Computed values

Calculations on Cd3ZnSe2Te2 (Amm2) with r²SCAN+rVV10 yield an enthalpy of formation of -0.6 eV per atom.

Calculations on TiReS3Se (P3m1) with HSE06+D3(BJ) yield an enthalpy of formation of -0.9 eV per atom.

With RPA@r²SCAN, we obtain for VMoSe4 (P-6m2) an enthalpy of formation of -0.8 eV per atom.

With r²SCAN, we obtain for Sc2As (P4/nmm) an enthalpy of formation of -1.1 eV per atom.